Calculated properties

formula  symmetry  theory  electrons per atom (filled shells, Y 4d)  band centre from the Fermi level (filled shells, Y 4d) [eV]  electrons per atom (filled shells, Mn 3d)  band centre from the Fermi level (filled shells, Mn 3d) [eV]  electrons per atom (filled shells, Ga 4s)  band centre from the Fermi level (filled shells, Ga 4s) [eV]
YMnGa  Pnma  DFT (r2SCAN)  2.1  -2.01  5.4  -3.38  1.2  -6.59